First-principles data

ScAl5As5Se [P1] / HSE / ΔH_f -0.5 eV/atom
TiNbAl6 [Cmmm] / HSE (remark: doubtful: it includes the strain energy of another functional's geometry) / ΔH_f -0.5 eV/atom
C6H5BrN2 [P-1] / HSE06+D3(BJ) (remark: doubtful: the cell isn't fully relaxed) / ΔH_f 0.0 eV/atom
RhIr₂Cr [#123] / r²SCAN / mass density 16.29 g cm⁻³ / average nearest-neighbor distance ⟨d_NN⟩ 2.687 Å / lattice constant a 3.805 Å / lattice parameter c 3.796 Å / mean bond length between the Ir site and its 12 nearest neighbours 2.689 Å
C₇Si [#115] / LAK / ΔH_f 0.3 eV/atom
ZnIr₃V₂ [#123] / LDA / electronic density of states near the Fermi level (within about 0.2 eV) 0.903 states/eV per atom
Cr3Sn [Pm-3n] / r²SCAN / mass density 8.479 g cm⁻³ / average nearest-neighbor distance ⟨d_NN⟩ 2.448 Å / lattice constant a 4.756 Å / mean bond length between the Cr site and its 14 nearest neighbours 2.764 Å
SnZrTe₁₀ [#38], at 6 gigapascals / MS-B86bl / electronic density of states near the Fermi level (within about 0.4 eV) 0.387 states/eV per atom
C₄OS₅ [#7], at 2 gigapascals / r²SCAN+D3(BJ) / computed bandgap energy 1.6 eV
V₅S₂ [#139] / LDA / electronic density of states near the Fermi level (within about 0.2 eV) 0.826 states/eV per atom
ordered Sc₂Cd₀.₅Zn₀.₅Cu [#166] / r²SCAN / mass density 5.412 g cm⁻³ / average nearest-neighbor distance ⟨d_NN⟩ 2.828 Å / lattice constant a 4.718 Å / lattice parameter c 23.14 Å / mean bond length between the Cd site and its 8 nearest neighbours 2.940 Å
CaMnF6 [C2/m] / HSE / ΔH_f -3.1 eV/atom
SnTe [P63/mmc], started as NiAs type / LDA / computed bandgap energy 0.0 eV; vs observed: SnTe (phase not stated): band gap = 0.3 eV (4 K, approximate)
Au₃CuNi₈ [#187] / r²SCAN / ΔH_f 0.2 eV/atom
ScK₂H₅ [#123] / GGA-PBEsol / mean atomic volume 19 A^3/atom
Mo2Co3Al [P4/mmm] / r²SCAN / electronic density of states near the Fermi level (within about 0.2 eV) 0.442 states/eV per atom / relative energy vs. the Cmmm polymorph -90.84 meV per atom
WV [#221] / r²SCAN / mass density 13.52 g cm⁻³ / average nearest-neighbor distance ⟨d_NN⟩ 2.656 Å / lattice constant a 3.066 Å / d_min(W–any atom) 2.656 Å
PdMnFe₂ [#225], at 20 gigapascals / PBEsol+DMFT / maximum long-time d-shell magnetic moment in the paramagnetic phase 2.191 μ_B / largest instantaneous d-shell moment m_inst 2.850 μ_B
SnCoCuTe₄ [#74] / PET-OMat-S (machine-learned potential) / ΔH_f -0.1 eV/atom
Ba3ZnP2O [P4/mmm] / SevenNet-l3i5 (machine-learned potential) / bulk modulus B_0 38 GPa
Na2TeF6 [P-31m], P-31m order with 67% unlike pairs / r²SCAN / optical transition energy (median) 8.894 eV / energy relative to the ordered P312 structure -27.59 meV per atom
GaHg₂NaO₄ [#121] / MACE-MPA-0 (machine-learned potential) / ΔH_f -1.1 eV/atom
TlMnNb₆ [#200] / HSE / mean atomic volume 17 A^3/atom
SrRhO6Br [P312] / r²SCAN (remark: doubtful: two programs disagree under PBEsol) / ΔH_f -1.0 eV/atom
ZnTi₂N [#166], +0.8% uniaxial strain parallel to [11̄00] / PET-MAD-S 1.6 (machine-learned potential) / mean atomic volume 13 A^3/atom
LiCaSeF [#129] / GGA-PBEsol (remark: without LO-TO splitting) / highest-frequency Γ mode without LO–TO splitting 453 cm-1
Cu₂GeTe₃ [#8], Imm2 ordering / MACE-MPA-0 (machine-learned potential) / mean atomic volume 28 A^3/atom
RbAgSiH6 [P312] / GGA-PBEsol / min. optical phonon freq. at Γ (imag. as negative) -62.99 cm-1
W3Si5C8 [P3m1] / PET-OMat-S (machine-learned potential) / Voigt–Reuss–Hill shear modulus 99.25 GPa / E_VRH 258.3 GPa / elastic stiffness constant C11 359.5 GPa / elastic stiffness constant C12 165.0 GPa / elastic stiffness constant C13 106.1 GPa / elastic stiffness constant C33 478.6 GPa
zircon-type VYO₄, -1% isotropic strain within the (100) plane / r²SCAN / energy relative to the unstrained structure 3.186 meV per atom / half-trace of the in-plane stress tensor (compression negative) -3.571 GPa
Cu2TiS2Te [Imm2] / r²SCAN0 / computed lowest direct band-gap energy E_dir 2.030 eV
WTi₅C₂ [#6] / GGA-PBEsol / mean bond length between the W site and its 2 nearest neighbours 2.071 Å